DFT results

| Compound | Symmetry | Case | Functional | Remark | Result |
|---|---|---|---|---|---|
| a shorted capacitor of wurtzite Zn0.67Mg0.33O (0001) between Zr-ended ZrN(111) electrodes | - | 8 cation planes thick, ordered alloy with zigzag chains of the rarer cation, rock-salt ZrN strained to fit the film, single domain | RPBE on r2SCAN+rVV10 geometries | not checked against measurements; an interface reacted; carriers spilled into the film in r2SCAN+rVV10, so barriers and fields reflect a pinned band edge, not the interface | E⊥ in the film (normal to the film plane, negative if opposing P) -3.8 MV/cm |
| orthorhombic LuCu₂ | Imma | (001) top surface, current along [100], single crystal with fully diffuse surfaces | r2SCAN + a Boltzmann size-effect model | not checked against measurements; its bulk resistivity comes from a calculation that missed its lab check | thin-film resistivity at 295 K and 5 nm thickness 18.7 uOhm cm; thin-film resistivity at 295 K and 10 nm thickness 15.7 uOhm cm; thin-film resistivity at 295 K and 20 nm thickness 14.2 uOhm cm |
| hexagonal La2O3 | P-3m1 | Hf on La's site next to interstitial H, charge 0, at a 4-fold site of O, Cs symmetry | r2SCAN | - | ⟨d(H–La)⟩ (defect H, 2 neighbors, 70-site cell, 1 k-point) 2.473 Å; net μ_spin 0 Bohr magnetons |
| H₂O₂/HF oxidation of the Ge-H bond in the germanium cluster model GeH₂(GeH₃)-H, in water | - | 3 further explicit waters, etchant at 1 mol/L, its parts already together, one-step oxidation | PBE0-D3(BJ)/SMD//B3LYP-D4 | this method missed its lab check | ΔG of the reactant complex vs. separated reactants (25 °C) 19.1 kJ/mol; Gibbs free energy of activation from the separated reactants, Ge–O and H–O forming, Ge–H and O–O breaking, H transferred, T = 25 °C 120.0 kJ/mol; free energy of the product complex with respect to the isolated reactants at 25 °C -343.2 kJ/mol |
| Si₃H₈ adsorbed on the mixed nickel/silicon-terminated (111) face of NiSi already covered with 6.9 chlorine atoms per square nanometer | - | 1.16 nm² cell | optB88-vdW//rev-vdW-DF2 | the same calculation in rev-vdW-DF2 missed its lab check on clean surfaces; an adsorbed state may be short-lived; it binds differently on the clean surface | ΔE_ads relative to the clean surface (positive = weaker adsorption) 0.06 eV |
| amorphous gallium-zinc oxide (1:1 Ga:Zn) | - | Zn atom (bonded to 3 O; to 4 O without the defect; 2.19 Å from the defect) at an O vacancy (charge +2; the missing O was bonded to 1 Ga and 3 Zn; nearest metals Ga at 2.1 Å, Zn at 2.2 Å, Zn at 2.3 Å, Zn at 2.4 Å and Zn at 3.7 Å) | r2SCAN | not checked against measurements; a learned potential made the glass; without the cell's charged background, about 0.2 eV higher per unit of positive charge; with the core hole its sign may differ | Zn 1s XPS binding energy shift (initial-state approximation) referenced to the mean of all Zn sites in the defect-free film 1.24 eV; Zn 1s binding energy shift in the initial-state approximation, relative to the same atom without the defect 1.26 eV |
| hydroxylated (001) surface of monoclinic HfO₂ with 7.6 bridging OH groups per nm² | - | Cl atom (bonded to Hf of the surface; accepting an H bond from O) of reacted AlCl3 (split into AlCl2 (on Hf and O) and Cl (on Hf)), coverage 0.95 per nm² | r2SCAN on r2SCAN+rVV10 geometries | other products may be lower | ground-state QTAIM charge of Cl -0.70 e; final-state partial charge on Cl from Bader analysis, including the charge of the core hole 0.04 e; Bader electron gain ΔN of the adsorbate in response to core ionization (overestimates the transferred charge) 0.23 |
| SiH2I adsorbed on Si-terminated Mo3Si(110) precovered with 7.4 Br per nm² | - | 1.35 nm² cell | RPBE//rev-vdW-DF2 | the same calculation in rev-vdW-DF2 missed its lab check on clean surfaces; the layer rearranges into a higher form than its reference, and a lower one may exist; an adsorbed state may be short-lived | ΔE_ads relative to the clean surface (positive = weaker adsorption) 1.97 eV |
| zircon (ZrSiO₄) | - | complex of phosphorus on the silicon site and aluminum on the silicon site, charge +1, spin 1/2, about Cs symmetry, nucleus: Zr with 8 O at 2.12 to 2.34 Å, 2.34 Å from the atom with the most spin | DD-PBE0 on HSE06 geometries | - | ⁹¹Zr nuclear quadrupole coupling constant (NQCC) -21.1 MHz; Voronoi atomic spin population ρ -0.010 electrons |
| TiO₂:B (anatase, 3 B_Ti and 1 B_int in 16 formula units) | - | lowest arrangement found, stress-free, space group P1, the ideal anatase cell's axes a ≤ b | PBEsol | the same calculation in r2SCAN+rVV10 missed its lab check | ω_soft (E ∥ a) 269 1/cm; polar soft-mode frequency ωSM along b 277 1/cm; soft phonon frequency for polarization along c 347 1/cm; relative weight of the soft mode in the phonon part of the permittivity (E ∥ a) 0.08; fractional soft-mode contribution to ε_ion along b 0.07; Δε_soft/ε_ion along c 0.16 |
| amorphous gallium-zinc oxide (5:1 Ga:Zn) | - | Ga atom (neighbours O at 1.81, 1.84 and 1.86 Å; nearest metal Ga at 2.84 Å; 1.74 Å from the defect) with the most spin in its sphere at an O vacancy with one H 2.3 Å away (charge 0; as H on metal; the missing O was bonded to 3 Ga; the metals nearest to the vacant site are Ga at 1.6 Å, Ga at 1.7 Å, Ga at 1.9 Å, Zn at 3.2 Å and Ga at 3.3 Å) | r2SCAN | not checked against measurements; a learned potential made the glass; this method's Ga and In couplings were 30 to 70% too small in two measured radicals; the isotropic part lacks core polarization; this form is never the stable one in HSE06 | a_iso for ⁶⁹Ga 1633 MHz; smallest-magnitude principal component of the ⁶⁹Ga HFC tensor 1571 MHz; principal ⁶⁹Ga HFCC (middle in magnitude) 1572 MHz; ⁶⁹Ga hyperfine principal value (largest in magnitude) 1755 MHz |
| the gas-phase dissociative electron attachment e⁻ + Sc(OEt)3 → Sc(OEt)2 + OEt⁻ | - | - | ωB97M-V//ωB97X-D3(BJ) | not checked against measurements | Eth (thermochemical, 0 K) 3.27 eV |
| hexagonal tungsten carbide | P6̄m2 | bound F–vacancy pair, with the vacancy on the C site,, F next to 6 W and 8 C | r2SCAN | not checked against measurements | interstitial F–vacancy binding energy without zero-point correction (positive = attractive) 4.49 eV; vacancy trapping energy of interstitial fluorine with zero-point correction (positive when trapping is favorable) 4.55 eV |
| amorphous indium-zinc oxide (1:1 In:Zn) | - | O atom (bonded to 4 In; 3.83 Å from the defect) at interstitial H (charge +1; as a hydroxyl; nearest metals Zn at 2.5 Å, Zn at 2.5 Å, In at 2.7 Å, In at 3.0 Å and In at 3.0 Å) | HSE06 on r2SCAN geometries | such values missed their lab check; a learned potential made the glass | ¹⁷O quadrupole coupling constant (C_Q) 2.70 MHz |
| zircon-type hafnium silicate | - | complex of fluorine on the oxygen site and aluminum on the silicon site, charge 0, Cs symmetry, atom: the defect's Al, with 3 O and 1 F as neighbours | r2SCAN | - | largest eigenvalue of the on-site force-constant matrix (all other atoms held fixed) 48.6 eV/Å²; on-site force constant along the intermediate principal axis (all other atoms fixed) 29.4 eV/Å²; self-force constant along the softest principal axis with the rest of the lattice frozen 20.4 eV/Å² |
| surface step SiCl₃OH* → SiCl₃* + OH* on molybdenum/silicon-terminated tetragonal MoSi₂(110) | - | - | rev-vdW-DF2 | - | length of the breaking O-Si bond in the transition state 2.98 Å; imaginary frequency of the transition state (magnitude, rigid slab) 79 1/cm; q_ads(TS), net Bader charge -1.33 e; zero-point energy correction to the forward activation energy -0.01 eV |
| clean rhodium (111) surface | - | ordered monolayer of the carboxylic acid C13H23F3O2 (R-COOH → RCOO* + ½ H2, R = 12,12,12-trifluorododecyl), 4.6 molecules per nm², 2 per cell | BEEF-vdW on rev-vdW-DF2 geometries | this kind of calculation missed its lab check; such changes were mostly too negative | Φ_coated − Φ_uncoated 0.29 eV |
| MgO | Fm-3m | F migration by the vacancy mechanism, path: the lowest for long-range travel, on O's site, paired with a vacancy of O, charge +3 | HSE06 | the pair may not be bound; not checked against measurements | lowest eigenvalue of the saddle-point elastic dipole tensor relative to the orientation-averaged ground state (positive for lattice expansion) -1.8 eV; intermediate principal component of the activation elastic dipole, saddle point minus orientation-averaged ground state (positive if it expands the crystal) 6.3 eV; largest principal value of the saddle-point elastic dipole tensor relative to the orientationally averaged ground-state dipole tensor (positive for lattice expansion) 13.8 eV |
| bixbyite In2O3 | Ia-3 | W on In's site next to Zn on In's site, charge +2, on the In site with 6 O at 2.13 to 2.23 Å | r2SCAN | such values missed their lab check | initial-state ΔBE(O 1s) vs. defect-free crystal (single atom at r = 3.0 Å from defect center) 1.47 eV; oxygen 1s initial-state core-level shift (CLS) in binding energy with respect to the pristine crystal, for the one atom with the lower value among 2 inequivalent types 3.4 Å from the center of the defect 0.33 eV; initial-state O 1s core-level shift (CLS, binding-energy scale) from pristine bulk for one atom in the shell 3.4 Å from the defect center, higher in value of the shell's 2 site classes 1.30 eV; initial-state ΔBE(O 1s) vs. defect-free crystal (single atom at r = 3.9 Å from defect center) 1.04 eV |
| Cr₂O₃ bulk | R-3c | etch reaction 1/2 Cr2O3(s) + 3 CH3COOH(g) → Cr(CH3COO)3(g) + 1.5 H2O(g) | rev-vdW-DF2//r2SCAN+rVV10 | only r2SCAN+rVV10 has a lab check's verdict; the last uptake includes an O atom's return to its site | ΔE_overall per atom removed 0.51 eV |
| orthorhombic iridium monosilicide | Pnma | bound Cl–vacancy pair, with the vacancy on the Ir site,, Cl next to 4 Si and 1 Ir, including the vacancy's formation, Cl taken from Cl2 gas, removed Ir referred to the pure element | r2SCAN | not checked against measurements | solution energy E_sol excluding zero-point energy 3.27 eV; ZPE-corrected solution energy 3.31 eV |
| InMe3 adsorbed on Si(100)-(2×1), with one Br on each dimer atom | - | coverage 0.85 per nm², intact | r2SCAN+rVV10 | not checked against measurements; at best metastable, as a reacted form is lower in r2SCAN+rVV10 | energy of adsorption, negative when adsorption is favorable -0.49 eV |
| rutile (titanium dioxide) | - | palladium on the titanium site, charge +2, spin 1, about Cs symmetry, nucleus: Ti with 6 O at 1.82 to 2.18 Å, 2.18 Å from the atom with the most spin, mean of 2 alike | PBEsol on HSE06 geometries | hardly checked against measurements for such a metal; a lower, rearranged state exists | ⁴⁷Ti isotropic hyperfine coupling constant 0.76 MHz; ⁴⁷Ti anisotropic hyperfine coupling b (A∥ = a + 2b) -0.03 MHz |
| H2 adsorbed on Mo(110) precovered with 1.7 PhMe per nm² | - | 1.75 nm² cell | rev-vdW-DF2 | the search may have missed a lower arrangement of the layer; a rough estimate, and no saddle | ΔE_pen of the molecule through the layer, relative to the free gas-phase molecule 0.35 eV |